Compound & System & Functional & Remark & Mass-weighted structural difference ΔQ = (Σ mi ΔR_i²)^½ between charge states 0 and -1 [amu^½ Å] & Maximum atomic displacement between charge states 0 and -1 [Å] \\
\hline
monoclinic HfO2 & tin atom occupying a hafnium lattice site (Sn_{Hf}), total spin moment of 0 μB in the 0 charge state and 1 μB in the -1 charge state & HISS & one charge is never the lowest (negative U) & 2.22 & 0.22 \\